SnGe (Cm), Bi on the Ge site (next to 2 Ge and 2 Sn), 1 in every 18 substituted
functional: LDA
remark: doubtful: it includes the strain energy of another functional's geometry
substitution energy: 0.5 eV

CsRbBr2F2 (I4mm), K on the Rb site, 1 in every 5 substituted
functional: GGA-PBEsol
substitution energy: 0.1 eV

Ba2MgAu3Zn4 (P-4m2), Mn substituting for Mg, 1 in 4
functional: SevenNet-0 (machine-learned potential)
substitution energy: 1.2 eV

Ni3Sn-type Ti3In, Mn on the Ti site, 1 in every 18 substituted
functional: r²SCAN+rVV10
remark: doubtful: the cells may be in different spin or electronic states, so their differences needn't come from the stated change
substitution energy: -0.1 eV